Calculated properties

We ran r²SCAN+rVV10 on rhombohedral PaNI (space group R-3m, rhombohedral) and found that its modulus of the iodine nuclear quadrupole coupling e²Qq/h is 142 MHz and its highest NQR transition frequency for I is 42.6 MHz.